Calculated properties

- double perovskite Nd2MgIrO6: r²SCAN r.m.s. amplitude of vibration of iridium parallel to the a axis at 298 K 0.055 Å, rms vibrational amplitude of Ir in the b direction at 298 K 0.053 Å, Ir c-axis RMS displacement at 298 K 0.053 Å, r.m.s. amplitude of vibration of oxygen parallel to the a axis at 298 K 0.081 Å, rms vibrational amplitude of O in the b direction at 298 K 0.080 Å, O c-axis RMS displacement at 298 K 0.080 Å